Computed values

At the DFT-r2SCAN level, In3Se2 [Fdd2, No. 43] (remark: doubtful: it includes the strain energy of another functional's geometry) shows a formation energy of -0.41 eV atom⁻¹. According to DFT-HSE06, Ge substituting for Al (site 2 of 3) in InGaAl3P5 [P1] (1 in 12) has a calculated largest spacing between adjacent energy levels near the Fermi level of 1.909 eV and a calculated HOMO-LUMO gap of 0.000 eV.